According to Boltzmann equation in r²SCAN+U, ZnCoAl4O8 [F-43m] has a share of the lattice thermal conductivity that is tunnelling between modes at 300 K by the Boltzmann equation in r2SCAN+U of 3.00 % and a mean width of the phonons, as a share of their frequency, at 300 K by the Boltzmann equation in r2SCAN+U of 0.80 %.
According to r²SCAN+rVV10, LaTh3Te4 [P4/mmm] has a density of 9.70 g/cm³, an energy above competing phases of 34 meV/atom, a cohesive energy of 5.55 eV/atom and a states at Fermi level of 0.51 per eV per atom.
According to DFT (r2SCAN), CaMnB4 [P4/mmm] has an energy of formation of -0.33 eV/atom.
At the Boltzmann equation in r²SCAN level, K2B2S5 [Pnma] shows a mean width of the phonons, as a share of their frequency, at 300 K by the Boltzmann equation in r2SCAN of 9.33 %.